Calculations on RuRb2F6 in P-3m1, #164 with HSE06 yield a theoretical E_gap of 2.5 eV.
Calculations on Cs3As2Br9 in P-3m1, #164 with r²SCAN+rVV10 yield a theoretical E_gap of 2.1 eV.